First-principles data

Q: What does DFT-r2SCAN give for intermetallic AuGa4 [Im-3m]?
A: The formation energy from the elements is 0.23 eV atom⁻¹.

Task: estimate the r2SCAN+rVV10 result for Sn(SO4)I2 [P4/nmm].
Answer: formation energy from the elements -1.14 eV atom⁻¹